We ran MACE-MPA-0 (machine-learned potential) on a neutral Hf monovacancy (site 1 of 2) in a sheet of PtHf₃S₈ (supercell size: 36 atoms, reference: pure elements) and found that its defect formation energy is 6.59 eV.

We ran LDA on In at the Cd position in sphalerite-type cadmium(II) selenide (site fraction 1/16) and found that its computed maximum gap around the Fermi energy is 0.204 eV and its computed occupied-unoccupied gap is 0.000 eV. Measurements on undoped CdSe (sphalerite, F-43m) find a band gap of 1.7 eV (300 K, direct).

When Pt at the Ru position in RuVNb₄ [P4/mmm] (site fraction 1/4) is calculated with HSE06, the D(E) averaged from about 0.4 eV below to about 0.4 eV above EF is 0.714 states/eV per atom.

When OsThSi₃ (100) [I4mm] (12.6 Å thick) is calculated with r2SCAN, the average nearest-neighbor distance ⟨dNN⟩ is 2.503 Å, the film thickness measured between the outermost atomic centers is 10.84 Å and the min. internuclear distance is 2.304 Å.

We ran HSE06 on Au substituting for Pd (site 3 of 4) in Ti2Pd9Ge [P4/mmm] (1 in 36) and found that its substitution energy E_sub is 0.60 eV.

When AlNaSi (100) [P4/nmm] (12.3 Å thick) is calculated with LDA, the D(E) averaged from about 0.2 eV below to about 0.2 eV above EF is 0.105 states/eV per atom.

When Mo₂TaC [P6₃/mmc] is calculated with PET-OMat-S (machine-learned potential), the E_f is -0.06 eV per atom.

When PdHfSi [P2₁/m] is calculated with PBEsol, the D(E) averaged from about 0.4 eV below to about 0.4 eV above EF is 0.314 states/eV per atom.

We ran r2SCAN on a neutral Se monovacancy (next to 4 Mg) in ordered Mg₀.₄Zn₀.₆S₀.₂Se₀.₈ [R3m] (supercell size: 40 atoms, reference: pure elements) and found that its defect formation energy is 4.29 eV.

When a neutral O interstitial in YPd3Se4 [Pm-3n] (32-atom cell) is calculated with HISS (remark: doubtful: the moment doesn't fit the electron count, so bands are partly filled on this k-mesh), the computed occupied-unoccupied gap is 0.000 eV, the total magnetic moment per cell is 1.25 μ_B and the maximum site-projected spin moment is 0.931 μ_B.

When BaLiP (112̄0) [P6̄m2] (17.5 Å thick) is calculated with HSE06, the computed minimum direct energy gap is 1.210 eV.

When Mg3Pt12Bi [P4/mmm] is calculated with PBEsol, the D(E) averaged from about 0.4 eV below to about 0.4 eV above EF is 0.659 states/eV per atom.

We ran OFR2 on As at the Se position (next to 3 Cr and 1 Ni) in NiCr₄InSe₈ [I4̄m2] (site fraction 1/16) (remark: doubtful) and found that its D(E) averaged from about 0.4 eV below to about 0.4 eV above EF is 0.367 states/eV per atom, its degree of spin polarisation around EF is 67.19 %, its total magnetic moment per cell is 21.01 μ_B and its maximum site-projected spin moment is 2.989 μ_B.

We ran HSEsol on BiAg₂BaAs (100) [P4/nmm] (9.4 Å thick) (remark: doubtful: it includes the strain energy of another functional's geometry) and found that its E_surf is 0.66 J m-2.

We ran r2SCAN+SOC on Zr substituting for La (next to 3 Rh) in La8Rh3Co [R-3m] (1 in 16) and found that its D(E) averaged from about 0.4 eV below to about 0.4 eV above EF is 0.977 states/eV per atom.

When a neutral O monovacancy (next to 3 Mg and 1 Si) in ordered Mg₂Sn₀.₅Si₀.₅O₄ [C2/m] (supercell size: 28 atoms, reference: pure elements) is calculated with MACE-MPA-0 (machine-learned potential), the defect formation energy is 6.68 eV.